First-principles data

## wurtzite aluminium phosphide (space group P6₃mc, No. 186), +2% (0001) biaxial strain
DFT-r2SCAN results
a-axis lattice constant: 3.939 Å
lattice parameter c: 6.289 Å
calculated density: 2.277 g cm⁻³
average distance from each atom to its closest neighbor: 2.382 Å
shortest center-to-vertex distance in the Al coordination polyhedron: 2.382 Å
longest Al–neighbour distance in the first coordination sphere: 2.399 Å
experiment: unstrained AlP (cubic, F-43m): density = 2.4 g/cm³ (300 K)

## MgLu2HfO6 (space group R-3)
DFT-PBEsol results
remark: doubtful
hole effective mass (harmonic mean over directions): 4.261 m₀

## InY₃N (space group Pm3̄m, No. 221)
DFT-r2SCAN results
D(E) averaged from about 0.2 eV below to about 0.2 eV above EF: 0.396 states/eV per atom
G_Hill: 69.75 GPa
Hill Young's modulus EH: 167.0 GPa
elastic tensor component C11: 185.8 GPa
elastic tensor component C12: 45.01 GPa
elastic tensor component C44: 69.31 GPa

## In₃Pd₂Ni (space group P3̄m1, No. 164)
DFT-r2SCAN results
remark: without LO-TO splitting
highest-frequency Γ mode without LO–TO splitting: 165 cm⁻¹

## HfPbK₂Te₄ (space group P2/m, No. 10)
PET-OMAD-S (machine-learned potential) results
cell volume per atom: 34 Å³ per atom

## Nb5Sn (space group P2/m)
mTASK results
D(E) averaged from about 0.4 eV below to about 0.4 eV above EF: 0.724 states/eV per atom

## KNaTe (space group F4̄3m, No. 216)
mTASK results
remark: doubtful
hole effective mass (harmonic mean over directions): 2.430 m₀

## SnAgAu₂ (space group I4̄m2, No. 119)
DFT-PBEsol results
heat of formation: -0.1 eV atom⁻¹